Simulation summary

r2SCAN+rVV10 gives the 189Os Mössbauer effect in OsRbCl2F6 (Pmmn, orthorhombic) a quadrupole coupling (Os) of -1.08 mm/s, a field gradient Vzz (Os) of -1.52 ×10²¹ V/m² and a field gradient's asymmetry (Os) of 0.94.
r²SCAN predicts that Sc2N (R-3m, rhombohedral) has a plasma frequency of 2.99 eV, a rms Fermi velocity of 3.17 ×10⁵ m/s, a resistivity times mean free path of 18.1 ×10⁻¹⁶ Ω m², a lowest plasma frequency of 0.99 eV, a highest plasma frequency of 3.60 eV and a resistivity times mean free path along best axis of 12.6 ×10⁻¹⁶ Ω m².
r2SCAN with hybrid band edges gives amorphous Ti0.8Ta0.2O2.1 on GaN (remark: a learned potential made the glass; this method failed a lab check: barrier for electrons) an electron barrier of 0.885 eV.
r²SCAN predicts that Mg8Ni2Ir (C2/m) has a field gradient's asymmetry (Ni) of 0.15, a field gradient Vzz (Ir) of -8.17 ×10²¹ V/m² and a field gradient's asymmetry (Ir) of 0.47.
r2SCAN+rVV10 gives Cd(0001) on B2O3(01−11) (trigonal boria structure) a spacing of 2.86 Å.
r2SCAN+rVV10 with HSE06 band edges predicts that monolayer Bi2Se3 supported on As(0001) (remark: this method failed a lab check: a barrier's change between two contacts, against spectra) has an electron barrier of -0.813 eV.
r2SCAN+SOC gives Ni9Mn2Nb (P4/mmm, tetragonal) an orbital moments (spins along c, Nb) of 0.003 μB, an orbital moments (spins along c, Mn) of 0.014 μB, an orbital moments (spins along a, Nb) of 0.003 μB and an orbital moments (spins along a, Mn) of 0.013 μB.
r2SCAN+rVV10 predicts that NpEr2Cs3S6 (C2/m, monoclinic) (remark: 4f levels left out) has a formation energy with spin-orbit coupling of -2.068 eV/atom.
r²SCAN predicts that PtHfSc (Pnma, orthorhombic) has a field gradient Vzz (Pt) of 26.4 ×10²¹ V/m² and a field gradient's asymmetry (Pt) of 0.20.
r2SCAN+rVV10 with HSE06 band edges gives interstitial Pb in PbSnTe2 (R3m) (in the growth that favours it most) (remark: further charges may be stable) a formation energy with Fermi level in mid gap of 0.92 eV.
HSE06+SOC predicts that p-type carriers in ZnC4O4·2H2O (C2/c, monoclinic) (remark: The holes are so heavy that they may hop rather than move in bands, which the calculation assumes) has a Seebeck coefficient at 300 K (doping 1e+18 per cm³) of 751 μV/K, a Seebeck coefficient at 300 K (doping 1e+19 per cm³) of 552 μV/K, a Seebeck coefficient at 300 K (doping 1e+20 per cm³) of 354 μV/K and a Seebeck coefficient at 300 K (doping 1e+21 per cm³) of 152 μV/K.
GW (G₀W₀@HSE06) gives Ag2SrBaAs2 (P-3m1, trigonal) a theoretical band gap of 0.77 eV.
r²SCAN gives Hf2CrSi2 (C2/m) an energy above hull of 50 meV/atom.
r²SCAN predicts that Cl in an interstitial site at the interface between WSi2(110) and the Si(111) substrate (1.95 x 10^14 cm^-2) (remark: another sort of site lies lower; the contact is strongly strained; a lone dopant may differ; an idealized interface; this method failed its lab check) has an energy relative to the main interface site (as an interstitial, in the interior of Si) of 2.08 eV, an energy relative to the main interface site (in place of Si, in the second atomic layer of Si) of -0.70 eV, an energy relative to the main interface site (as an interstitial, in the interface) of 0.00 eV, an energy relative to the main interface site (as an interstitial, in the interior of WSi2) of 9.38 eV and an energy relative to the main interface site (in place of Si, in the interior of WSi2) of 4.39 eV.
r2SCAN+rVV10 predicts that HgAsS2 (C2, monoclinic) has a field gradient Vzz (Hg) of -54.1 ×10²¹ V/m², a field gradient's asymmetry (Hg) of 0.17, a quadrupole coupling size (Hg) of 506 MHz and a highest NQR line (Hg) of 254 MHz.
r2SCAN+SOC predicts that ZnCo4Ge2 (R-3m, rhombohedral) has a magnetic anisotropy constant of 0.014 MJ/m³ and a magnetic anisotropy energy of 0.0019 meV per magnetic atom.
r2SCAN+SOC predicts that Al2FeVHf2 (Amm2, orthorhombic) has an orbital moments (spins along b, V) of -0.067 μB.
r²SCAN predicts that PtGa (Pnma) has a field gradient Vzz (Pt) of -35.1 ×10²¹ V/m² and a field gradient's asymmetry (Pt) of 0.06.
r²SCAN gives Pd2AuGa2 (P4/mbm) a field gradient Vzz (Au) of 0.78 ×10²¹ V/m² and a field gradient's asymmetry (Au) of 0.00.
r²SCAN gives CaAlSiN3 (P21) a refractive indices for light polarised (along a) of 2.080, a refractive indices for light polarised (along b) of 2.098 and a refractive indices for light polarised (at θ = 1° from z and φ = 180° from x) of 2.125.
G₀W₀@PBE gives chalcopyrite GaCuSe2 (using the r²SCAN-relaxed structure) a theoretical least direct gap of 1.10 eV. In the lab, GaCuSe2 (I-42d) shows a band gap of 1.68 eV (bulk).
r²SCAN predicts that In2C3N6 (R-3c, rhombohedral) (at 300 kelvin) has a median free path (heat carriers) of 59 nm, a median speed (heat carriers) of 2.7 km/s and a median lifetime (heat carriers) of 16 ps.
r²SCAN gives CoTe (P63/mmc, hexagonal) (remark: With all its spins parallel, the crystal lies 9.5 meV per spin above this order in r2SCAN, which is far less than in the model. So its spins don't follow the model, and none of these values can be relied on) a Curie Weiss temperature of 146 K.
r2SCAN+rVV10 gives Ga5P3Te3 (Pmm2, orthorhombic) a rms displacement at 298 K (Te, a) of 0.117 Å, a rms displacement at 298 K (Te, b) of 0.096 Å and a rms displacement at 298 K (Te, c) of 0.098 Å.